DFT results

Q: What does DFT (LDA) give for neutral zirconium on the antimony site (ZrSb) (site 1 of 2) in Pd₄Zr₃Sb₄ in No. 121 (relative to the pure elements, supercell of 33 atoms) (remark: doubtful: it includes the strain energy of another functional's geometry)?
A: The energy of formation is 3.47 eV.

Q: What does DFT (LDA) give for MoSi2-type AlAu₂ (remark: doubtful: it includes the strain energy of another functional's geometry)?
A: The E_form is -0.37 eV per atom.
Experiment gives AlAu2 (γ) a formation enthalpy of -104.7 kJ/mol, or -0.3617 eV/atom.

Task: estimate the r2SCAN+rVV10 result for a (110)-oriented surface of CuPd₃Fe in No. 63 (film thickness 7.6 Å).
Answer: work function φ 4.59 eV

Q: What does r2SCAN+SOC give for neutral platinum on the tantalum site (PtTa) (site 1 of 2) in PtTa in No. 51 (24-atom host supercell, Ta-rich regime) (remark: doubtful: it includes the strain energy of another functional's geometry)?
A: The energy of formation is 1.94 eV.

Task: estimate the DFT-PBEsol result for Hg substituting for Ag in Rb2AgFeF6 in Fm-3m (1 in 4) (remark: not the ground state; doubtful).
Answer: total magnetic moment per cell 19 μ_B

Task: estimate the HSE12 result for platinum-site gold (AuPt) in Pd₂PtBa₄ in No. 122 (site fraction 1/4).
Answer: DOS within ~0.4 eV of EF 0.442 states/eV per atom

Q: What does hybrid DFT (HSE06) give for AgPdSrAs₂ in No. 129?
A: The DOS within ~0.2 eV of EF is 0.235 states/eV per atom.

Q: What does DFT (r2SCAN) give for a neutral vacant oxygen site (VO) (site 7 of 9) in Nb₂TaK₃O₉ in No. 6 (relative to the pure elements, supercell of 30 atoms)?
A: The energy of formation is 5.69 eV.